{"formula": "Sn4CaTe5(0 1 0) surface", "sg": "Imm2", "xc": "r²SCAN+rVV10", "ionisation energy [eV]": 4.2}
{"formula": "Ba4LiGe2ON5(0 1 -2) surface", "sg": "P-1", "xc": "r2SCAN", "ionisation energy [eV]": 2.0}